Calculated properties

According to r2SCAN, Cl diffusion along the Σ13 (320)[001] symmetric tilt grain boundary in fcc Cu (remark: this method missed its lab check) has an activation energy for diffusion along [001] (including any defect formation energy) of 1.13 eV and an activation energy for diffusion along [2-30] (including any defect formation energy) of 1.52 eV.

According to PBEsol, H diffusion along the coincidence interface of Mo(110) with N-terminated TiN(111) (matched at 14:13 surface cells, rotated by 0.8°, TiN strained by 0.2% and -2.7%) (remark: the same calculation in r2SCAN missed its lab check; an idealized interface) has an activation energy for diffusion along [-111] (including any defect formation energy) of 0.76 eV, an activation energy for diffusion along [1-12] (including any defect formation energy) of 0.76 eV, a change in diffusion activation energy from bulk to boundary (direction of lowest activation energy) of 0.59 eV and a segregation-corrected activation energy difference, Qgb + E_seg − Q_bulk (easiest direction) of -0.19 eV.

At the PBEsol level, Mo diffusion along the coincidence interface of Ru(0001) with Ti-terminated TiN(111) (matched at 16:13 surface cells, rotated by 13.9°, TiN strained by 0.3% and 0.3%) (remark: the same calculation in r2SCAN missed its lab check; an idealized interface) shows an activation energy for diffusion along [2-1-10] (including any defect formation energy) of 4.50 eV, an activation energy for diffusion along [01-10] (including any defect formation energy) of 4.50 eV, a change in diffusion activation energy from bulk to boundary (direction of lowest activation energy) of -1.05 eV and a segregation-corrected activation energy difference, Qgb + E_seg − Q_bulk (easiest direction) of -1.16 eV.

According to RPBE, Co diffusion along the (10-11)[1-210] symmetric tilt grain boundary in hcp Ru (remark: the same calculation in r2SCAN missed its lab check) has an activation energy for diffusion along [1-210] (including any defect formation energy) of 3.73 eV, an activation energy for diffusion along [10-1-2] (including any defect formation energy) of 4.27 eV, a change in diffusion activation energy from bulk to boundary (direction of lowest activation energy) of -0.85 eV and a segregation-corrected activation energy difference, Qgb + E_seg − Q_bulk (easiest direction) of -1.22 eV.

According to r2SCAN, H diffusion along the coincidence interface of Ru(0001) with β-Si3N4(0001) (surface cell ratio 25:3, misorientation 30°, ε1 = 2.6% and ε2 = 2.6% in Si3N4) (remark: this method missed its lab check; an idealized interface) has an activation energy for diffusion along [2-1-10] (including any defect formation energy) of 0.93 eV, an activation energy for diffusion along [01-10] (including any defect formation energy) of 0.93 eV, a change in diffusion activation energy from bulk to boundary (direction of lowest activation energy) of 0.41 eV and a segregation-corrected activation energy difference, Qgb + E_seg − Q_bulk (easiest direction) of -0.31 eV.

According to RPBE+D4, B diffusion along the coincidence interface of Rh(111) with two sheets of graphene (13:16 coincidence cell, 13.9° rotation, graphene strained -1.6% and -1.6%) (remark: the same calculation in r2SCAN missed its lab check; an idealized interface; its electronic state is unsure; its dispersion energy is unsure) has an activation energy for diffusion along [-101] (including any defect formation energy) of 0.97 eV, an activation energy for diffusion along [1-21] (including any defect formation energy) of 0.97 eV, a change in diffusion activation energy from bulk to boundary (direction of lowest activation energy) of -1.42 eV and a segregation-corrected activation energy difference, Qgb + E_seg − Q_bulk (easiest direction) of -2.12 eV.

According to r2SCAN, C diffusion along the coherent interface of Rh(111) with Ru(0001) (1:1 surface cells in registry, relative rotation 0°, ruthenium strained by -0.6% and -0.6%) (remark: this method missed its lab check; an idealized interface) has an activation energy for diffusion along [-101] (including any defect formation energy) of 1.55 eV, an activation energy for diffusion along [1-21] (including any defect formation energy) of 1.55 eV, a change in diffusion activation energy from bulk to boundary (direction of lowest activation energy) of -0.06 eV and a segregation-corrected activation energy difference, Qgb + E_seg − Q_bulk (easiest direction) of -0.13 eV.

At the RPBE level, Re diffusion along the Σ3 (111)[1-10] symmetric tilt grain boundary in bcc Mo (remark: the same calculation in r2SCAN missed its lab check) shows an activation energy for diffusion along [1-10] (including any defect formation energy) of 2.23 eV, an activation energy for diffusion along [11-2] (including any defect formation energy) of 2.33 eV, a change in diffusion activation energy from bulk to boundary (direction of lowest activation energy) of -1.82 eV and a segregation-corrected activation energy difference, Qgb + E_seg − Q_bulk (easiest direction) of -2.28 eV.